Calculated properties

Q: What does PBEsol on HSE06 geometries give for N on Si's site next to Pt on Si's site in diamond cubic Si (Fd-3m) (charge 0, spin 1/2, about C1 symmetry, nucleus: Si with 4 Si at 2.35 to 2.38 Å, 3.81 Å from the atom with the most spin) (remark: this charge is never the stable one; the isotropic part lacks core polarization)?
A: The isotropic ²⁹Si hyperfine coupling a is -31.4 MHz and the axial ²⁹Si hyperfine coupling b (A∥ = a + 2b) is -3.48 MHz.